Computed values

With LAK on r²SCAN geometries, we obtain for GaN (P63mc) with Si on 6.25% of the N sites (2.7×10²¹ cm⁻³) (periodic array of neutral dopants, at the undoped r2SCAN lattice, no spin-orbit coupling) (remark: not checked against measurements; the valence band edge is ill-defined) a computed mean energy of the minority-spin Si p level in the gap (above the valence band edge) of 1.58 eV, a computed bottom of the minority-spin Si p level in the gap (above the valence band edge) of 1.26 eV, a computed top of the minority-spin Si p level in the gap (above the valence band edge) of 2.11 eV, a filling of the minority-spin Si p level in the gap of 32 % and a share on Si of the minority-spin Si p level in the gap of 26 %.